| compound | case | theory | remark | intrinsic-atomic-orbital (IAO) charge of C (ground state) [e] |
|---|---|---|---|---|
| SiO2 on 4H-SiC(11-20) | C atom (bonded to 4 Si at 1.85 to 2.12 Å; 3.0 Å from the defect's centre; 5.2 Å into the 4H-SiC from the interface) at a C vacancy (charge -2; 3.8 Å into the 4H-SiC from the interface) in a stack | HSE06 hybrid DFT | one small model of the interface | -1.07 |